Calculated properties

formula; symmetry; system; functional; remark; lattice thermal conductivity at 300 K (perpendicular to c) [W/(m K)]; lattice thermal conductivity at 300 K (along c) [W/(m K)]
4H-SiC; P63mc; Ge on C's site, 4H polytype, hexagonal (h) C site, charge +2, 2 unpaired electrons, no free-carrier scattering, 1e20 defects/cm³; PBEsol (partly with r²SCAN force constants) + T-matrix and Boltzmann transport; "the same calculation in r2SCAN missed its lab check on dopants that give free carriers; the defect's scattering is probably a little low; leaves out scattering by the defect's spin or reorientation; rough, as its electronic state depends on the k-points; the force constants are rough; sensitive to a small gap between the defect's levels"; 94.0; 80.2